compound; symmetry; functional; S–neighbour distance averaged over the 3 closest atoms [Å]
triclinic Ga4Se2TeS3; P1, No. 1; r²SCAN; 2.349
triclinic MgInAlSe3S; P1, No. 1; r²SCAN; 2.406
triclinic ZnInGaTe2S2; P1, No. 1; HSE06; 2.397
orthorhombic KLi2SbSe2S2; Fmm2, No. 42; r²SCAN; 2.506